Calculated properties

When the (10-10) surface of MgSiP2 (R-3m) (7.1 Å film) is calculated with r²SCAN, the electron work function is 4.8 eV.